First-principles data

formula	symmetry	case	method	remark	result
Mn2VPO7	Cm	neutral V interstitial, 33-atom cell	r2SCAN	-	calculated gap between the highest occupied and lowest unoccupied levels 0.140 eV
Ga2 La5 Ru3	I213	neutral antisite Ru on the La sublattice (4-fold site), 40-atom cell	PBEsol	-	calculated gap between the highest occupied and lowest unoccupied levels 0.000 eV
Cd8 S1 Se1 Te6	R3m	neutral Cd self-interstitial, 48-atom cell	PBEsol+D3(BJ)	-	calculated gap between the highest occupied and lowest unoccupied levels 0.025 eV
Ge15 Si1	Cm	-	GFN1-xTB (tight binding)	-	calculated gap between the highest occupied and lowest unoccupied levels 0.000 eV
Hg3 S4 Te4 Zn5	Pm	neutral antisite S on the Hg sublattice (next to 4 S), 32-atom cell	LDA	-	calculated gap between the highest occupied and lowest unoccupied levels 0.000 eV
ZrTiSnSe6	P3m1	In substituting for Sn, 1 in 4	optPBE-vdW	-	calculated gap between the highest occupied and lowest unoccupied levels 0.000 eV
Al1 As1 Ga1 Sb1	P1	neutral antisite As on the Al sublattice (site 1 of 3), 36-atom cell	vdW-DF2	-	calculated gap between the highest occupied and lowest unoccupied levels 0.088 eV
PbSn3Te4	Cmmm	As substituting for Te (next to 2 Pb and 4 Sn), 1 in 16	r2SCAN	-	calculated gap between the highest occupied and lowest unoccupied levels 0.000 eV
Ge2 Si7 Sn1	P1	neutral Ge monovacancy (site 2 of 2), 30-atom cell	MS0	-	calculated gap between the highest occupied and lowest unoccupied levels 0.000 eV
Bi2Sb4Se3Te6	P3m1	-	rVV10	-	calculated gap between the highest occupied and lowest unoccupied levels 0.127 eV
Ba5Sb4	P21/c	S substituting for Sb (7-fold site), 1 in 16	PBEsol+D3(BJ)	-	calculated gap between the highest occupied and lowest unoccupied levels 0.000 eV
Al1 As2 Ga1	P3m1	Pb substitutional on Ga (site 1 of 3), 1 in 12	HSE06	-	calculated gap between the highest occupied and lowest unoccupied levels 0.000 eV
Ba4 Li1 O12 Ta3	Im-3m	neutral antisite Li on the Ta sublattice, 40-atom cell	HSE06	-	calculated gap between the highest occupied and lowest unoccupied levels 0.000 eV; total spin magnetic moment of the cell 4 μB; maximum site-projected spin moment 0.715 μB
Si8C7Ge	Amm2	-	PBEsol	-	calculated gap between the highest occupied and lowest unoccupied levels 0.000 eV
Bi8Se5Cl	R3m	middle pair	HSE06+D3(BJ)	-	calculated gap between the highest occupied and lowest unoccupied levels 0.000 eV
Hg1 S7 Te1 Zn7	Pm	Ag substitutional on Zn (site 7 of 7), 1 in 14	HSE06	-	calculated gap between the highest occupied and lowest unoccupied levels 0.000 eV
SnGe6STe6	Cm	neutral Te-on-Ge antisite (site 5 of 6), 42-atom cell	HSE06	-	calculated gap between the highest occupied and lowest unoccupied levels 0.000 eV
Ga5Al3P8	Pm	Si substituting for P (site 1 of 8), 1 in 16	HSE06	-	calculated gap between the highest occupied and lowest unoccupied levels 0.000 eV
Al1 O4 W1	C2/m	Mg substitutional on W, 25% Mg	TPSSh	doubtful	calculated gap between the highest occupied and lowest unoccupied levels 0.077 eV
Al8 As5 In2 Sb5	P1	Ge substitutional on In (next to 3 As and 1 Sb), 1 in 4	HSE06	-	calculated gap between the highest occupied and lowest unoccupied levels 0.000 eV
As1 Sr2	I4/mmm	neutral Sr monovacancy (9-fold site), 30-atom cell	PBE0	doubtful	calculated gap between the highest occupied and lowest unoccupied levels 0.000 eV; total spin magnetic moment of the cell 0.500 μB; maximum site-projected spin moment 0.026 μB
Al1 Fe2 Ga1 Rh2 Ti2	P-4m2	-	vdW-DF3-opt1	-	calculated gap between the highest occupied and lowest unoccupied levels 0.000 eV
indium monoantimonide	P3m1	-	MS0	-	calculated gap between the highest occupied and lowest unoccupied levels 0.000 eV
As4 In6 N1 P1	Pm	neutral As self-interstitial, 24-atom cell	HSE06	-	calculated gap between the highest occupied and lowest unoccupied levels 0.000 eV